Calculated properties

Within r²SCAN+rVV10, the (100) Ba₂Au surface (I4/mcm, tetragonal) (11.8 Å film) is found to have an average DOS within approximately ±0.2 eV of the Fermi level of 0.845 states/eV per atom.
Within DFT (LDA), the (101̄0) Ni₂AgIn surface (P3̄m1, trigonal) (10.2 Å film) is found to have an average DOS within approximately ±0.2 eV of the Fermi level of 0.705 states/eV per atom.